Q: What does DD-PBE0 on HSE06 geometries give for the complex formed by a La-on-Hf substitution and an Al-on-Hf substitution in m-HfO₂ (charge -1, spin 1/2, about C1 symmetry, nucleus: Hf with 7 O at 2.02 to 2.30 Å, 3.59 Å from the atom with the most spin) (remark: this charge is never the stable one; the isotropic part lacks core polarization)?
A: The ¹⁷⁷Hf isotropic hyperfine parameter a_iso is -7.80 MHz and the axial part (A∥ − A_iso)/2 of the ¹⁷⁷Hf hyperfine tensor is 0.70 MHz.